Q: What does DD-r2SCAN give for fluorine substituting for oxygen neighboring titanium substituting for hafnium (FO–TiHf) in m-hafnium oxide (on O bonded to 3 Hf at 2.08 Å on average, magnetization 0 μB per cell at charge +1 and 1 μB per cell at charge 0, not the lowest-energy form at charge 0) (remark: such values missed their lab check)?
A: The vertical emission energy if radiative (electron capture at charge +1) is 1.76 eV and the vertical photoionization energy (electron release from charge 0) is 4.04 eV.

Q: What does DD-r2SCAN give for silicon substituting for arsenic neighboring a vacant gallium site (SiAs–VGa) in zinc-blende gallium arsenide (space group F-43m, #216) (net magnetization 1 μB (q = -1), 0 μB (q = -2)) (remark: one charge is never the lowest (negative U); such values missed their lab check)?
A: The vertical emission energy if radiative (electron capture at charge -1) is 0.77 eV, the vertical photoionization energy (electron release from charge -2) is 0.97 eV, the vertical emission energy if radiative (hole capture at charge -2) is 0.38 eV and the vertical photoionization energy (hole release from charge -1) is 0.58 eV.

Q: What does DD-r2SCAN give for Ti on Si's site next to interstitial H in beta-Si3N4 (space group P63/m) (net spin 1 μB at charge 0 and 0 μB at charge -1, in a metastable form at charge 0) (remark: a lower electronic state was found; such values missed their lab check)?
A: The vertical emission energy if radiative (electron capture at charge 0) is 0.17 eV, the vertical photoionization energy (electron release from charge -1) is 6.35 eV, the vertical emission energy if radiative (hole capture at charge -1) is 0.60 eV and the vertical photoionization energy (hole release from charge 0) is 6.78 eV.

Task: estimate the DD-r2SCAN result for a vacancy of O in rhombohedral LaAlO3 (space group R-3c) (net spin 1 μB at charge +1 and 0 μB at charge 0) (remark: such values missed their lab check).
Answer: vertical emission energy if radiative (electron capture at charge +1) 0.73 eV, vertical photoionization energy (electron release from charge 0) 2.85 eV, vertical emission energy if radiative (hole capture at charge 0) 3.40 eV and vertical photoionization energy (hole release from charge +1) 5.51 eV

Q: What does DD-r2SCAN give for sulfur substituting for oxygen (SO) in rutile tin dioxide (net magnetization 1 μB (q = +1), 0 μB (q = 0)) (remark: one charge is never the lowest (negative U); such values missed their lab check)?
A: The vertical emission energy if radiative (electron capture at charge +1) is 1.44 eV, the vertical photoionization energy (electron release from charge 0) is 3.23 eV, the vertical emission energy if radiative (hole capture at charge 0) is 0.76 eV and the vertical photoionization energy (hole release from charge +1) is 2.54 eV.

Task: estimate the HISS result for Te on O's site in alpha-Al2O3 (space group R-3c) (net spin 0 μB at charge +2 and 1 μB at charge +1) (remark: such values missed their lab check).
Answer: vertical emission energy if radiative (electron capture at charge +2) 3.28 eV, vertical photoionization energy (electron release from charge +1) 7.14 eV, vertical emission energy if radiative (hole capture at charge +1) 2.31 eV and vertical photoionization energy (hole release from charge +2) 6.17 eV

Task: estimate the DD-r2SCAN result for manganese substituting for magnesium (MnMg) in magnesium oxide (space group Fm-3m, #225) (net magnetization 3 μB (q = +2), 4 μB (q = +1)) (remark: such values missed their lab check).
Answer: vertical emission energy if radiative (electron capture at charge +2) 4.58 eV, vertical photoionization energy (electron release from charge +1) 7.96 eV, vertical emission energy if radiative (hole capture at charge +1) 0.66 eV and vertical photoionization energy (hole release from charge +2) 4.04 eV

Task: estimate the HSE06 result for aluminum substituting for titanium (AlTi) in rutile titanium dioxide (net magnetization 2 μB (q = +1), 1 μB (q = 0)) (remark: depends on the cell's size; such energies were too low in their lab check).
Answer: vertical emission energy if radiative (electron capture at charge +1) 1.67 eV

Task: estimate the DD-r2SCAN result for nitrogen substituting for oxygen (NO) in bixbyite indium oxide (space group Ia-3, #206) (net magnetization 0 μB (q = +5), 1 μB (q = +4)) (remark: it has rearranged away from the named sites; an unsure charge correction; the same atoms are lower as another defect; such values missed their lab check).
Answer: vertical emission energy if radiative (electron capture at charge +5) 1.52 eV

Q: What does r2SCAN give for cadmium on a lattice site (CdSi) in diamond cubic silicon (space group Fd-3m, #227) (net magnetization 1 μB (q = -1), 0 μB (q = -2)) (remark: such energies were too low in their lab check)?
A: The vertical emission energy if radiative (electron capture at charge -1) is 0.07 eV, the vertical photoionization energy (electron release from charge -2) is 0.20 eV, the vertical emission energy if radiative (hole capture at charge -2) is 0.57 eV and the vertical photoionization energy (hole release from charge -1) is 0.70 eV.

Task: estimate the HISS result for nitrogen substituting for carbon neighboring a vacant carbon site (NC–VC) in 4H-silicon carbide (h and k C sites, moment 0 μB for q = +1 and 1 μB for q = 0, metastable structure for q = +1) (remark: such values missed their lab check).
Answer: vertical emission energy if radiative (electron capture at charge +1) 1.06 eV, vertical photoionization energy (electron release from charge 0) 2.32 eV, vertical emission energy if radiative (hole capture at charge 0) 1.36 eV and vertical photoionization energy (hole release from charge +1) 2.62 eV

Task: estimate the DD-r2SCAN result for K on Al's site in wurtzite AlN (space group P63mc) (net spin 1 μB at charge -1 and 0 μB at charge -2) (remark: such values missed their lab check).
Answer: vertical emission energy if radiative (electron capture at charge -1) 2.94 eV, vertical photoionization energy (electron release from charge -2) 4.80 eV, vertical emission energy if radiative (hole capture at charge -2) 1.85 eV and vertical photoionization energy (hole release from charge -1) 3.71 eV

Task: estimate the DD-r2SCAN result for interstitial N in HfZrO4 (space group Pc) (net spin 1 μB at charge 0 and 0 μB at charge -1) (remark: such values missed their lab check).
Answer: vertical emission energy if radiative (electron capture at charge 0) 1.53 eV and vertical photoionization energy (electron release from charge -1) 5.08 eV

Q: What does HSE06 give for fluorine substituting for oxygen (FO) in cubic yttrium oxide (space group Ia-3, #206) (total magnetization (μB): 1 for q = 0, 0 for q = -1, metastable minimum for q = 0) (remark: it has rearranged away from the named sites; the host also self-traps holes; such energies were too low in their lab check)?
A: The vertical emission energy if radiative (hole capture at charge -1) is 3.85 eV and the vertical photoionization energy (hole release from charge 0) is 5.48 eV.

Task: estimate the DD-r2SCAN result for antimony substituting for gallium (SbGa) in beta-gallium oxide (Ga site in a shell of 6 O, mean radius 2.00 Å, charge states +1 and 0 with net moments of 1 μB and 0 μB respectively) (remark: one charge is never the lowest (negative U); the host also self-traps holes; such values missed their lab check).
Answer: vertical emission energy if radiative (hole capture at charge 0) 2.75 eV and vertical photoionization energy (hole release from charge +1) 5.29 eV

Task: estimate the HISS result for tungsten substituting for indium neighboring an oxygen self-interstitial (W_In–O_i) in IGZO (space group P2/m, #10) (ordered-cation cell, In site, coordination number 6 (O), d_avg = 2.19 Å, M = 1 μB (q = +2), M = 0 μB (q = +1), metastable at q = +1) (remark: one charge is never the lowest (negative U); such values missed their lab check).
Answer: vertical emission energy if radiative (electron capture at charge +2) 0.77 eV, vertical photoionization energy (electron release from charge +1) 3.89 eV, vertical emission energy if radiative (hole capture at charge +1) 0.15 eV and vertical photoionization energy (hole release from charge +2) 3.27 eV

Task: estimate the HSE06 result for magnesium on a lattice site (MgC) in diamond (carbon) (net magnetization 1 μB (q = -1), 0 μB (q = -2)) (remark: such energies were too low in their lab check).
Answer: vertical emission energy if radiative (electron capture at charge -1) 2.22 eV, vertical photoionization energy (electron release from charge -2) 2.50 eV, vertical emission energy if radiative (hole capture at charge -2) 2.79 eV and vertical photoionization energy (hole release from charge -1) 3.07 eV

Task: estimate the r2SCAN result for copper substituting for hafnium (CuHf) in hafnium silicate (space group I41/amd, #141) (net magnetization 1 μB (q = -2), 0 μB (q = -3)) (remark: such energies were too low in their lab check).
Answer: vertical emission energy if radiative (electron capture at charge -2) 0.69 eV, vertical photoionization energy (electron release from charge -3) 2.48 eV, vertical emission energy if radiative (hole capture at charge -3) 3.52 eV and vertical photoionization energy (hole release from charge -2) 5.30 eV

Task: estimate the HSE06 result for rhenium substituting for gallium (ReGa) in zinc-blende gallium phosphide (space group F-43m, #216) (net magnetization 0 μB (q = 0), 1 μB (q = -1)) (remark: such energies were too low in their lab check).
Answer: vertical emission energy if radiative (electron capture at charge 0) 0.29 eV, vertical photoionization energy (electron release from charge -1) 0.63 eV, vertical emission energy if radiative (hole capture at charge -1) 1.63 eV and vertical photoionization energy (hole release from charge 0) 1.97 eV

Q: What does HSE06 give for nickel substituting for zirconium (NiZr) in baddeleyite (zirconia) (net magnetization 2 μB (q = -2), 1 μB (q = -3)) (remark: the host also self-traps holes; such energies were too low in their lab check)?
A: The vertical emission energy if radiative (hole capture at charge -3) is 3.62 eV.

Q: What does HISS give for titanium substituting for tungsten (TiW) in 2H-tungsten diselenide (space group P63/mmc, #194) (net magnetization 0 μB (q = 0), 1 μB (q = -1)) (remark: the spin is unsure; such values missed their lab check)?
A: The vertical emission energy if radiative (electron capture at charge 0) is 1.27 eV, the vertical photoionization energy (electron release from charge -1) is 1.39 eV, the vertical emission energy if radiative (hole capture at charge -1) is 0.14 eV and the vertical photoionization energy (hole release from charge 0) is 0.26 eV.

Q: What does HSE06 give for a gallium-on-antimony antisite defect (GaSb) in zinc-blende gallium antimonide (space group F-43m, #216) (net magnetization 1 μB (q = -1), 0 μB (q = -2)) (remark: depends on the cell's size; such energies were too low in their lab check)?
A: The vertical emission energy if radiative (electron capture at charge -1) is 0.45 eV and the vertical photoionization energy (hole release from charge -1) is 0.32 eV.

Task: estimate the DD-r2SCAN result for N on S's site in zinc-blende ZnS (space group F-43m) (net spin 1 μB at charge +2 and 0 μB at charge +1) (remark: it has rearranged away from the named sites; such values missed their lab check).
Answer: vertical emission energy if radiative (electron capture at charge +2) 2.54 eV and vertical photoionization energy (hole release from charge +2) 1.40 eV